With LAK on r2SCAN geometries, we obtain for a Zn atom (bonded to 4 O; 3.99 Å from the defect) at an O vacancy (charge 0; the missing O was bonded to 1 In, 1 Ga and 2 Zn; nearest metals Zn at 1.6 Å, Zn at 1.7 Å, In at 2.1 Å, Ga at 2.9 Å and Ga at 3.7 Å) in amorphous In-Ga-Zn oxide (In:Ga:Zn = 1:1:2) (remark: such values missed their lab check; a learned potential made the glass; includes a lasting rearrangement of the glass) a ⁶⁷Zn quadrupolar coupling constant C_Q of -32.8 MHz.